DFT results

When V_Ge near the SiO2/Si0.75Ge0.25(110) interface with Si0.75Ge0.25 coherently strained to Si (at a depth of 4.8 Å in the Si0.75Ge0.25 from interface 1, with 1 Ge + 3 Si as nearest neighbors) is calculated with hybrid DFT (HSE06) (remark: one site in one model; one charge is only metastable; the defect moves or rebonds away from this site; its rebonding leaves an atom further out short of a bond; not converged with the cell's size; this method missed its lab check), the vertical trap level above EV of Si0.75Ge0.25, charge state -3 → -4 is 1.46 eV, the E_relax after vertical transition (-3 → -4) is 0.27 eV, the vertical trap level above EV of Si0.75Ge0.25, charge state -4 → -3 is 1.03 eV, the E_relax after vertical transition (-4 → -3) is 0.15 eV and the ΔQ (-3/-4) is 3.4 amu^½ Å.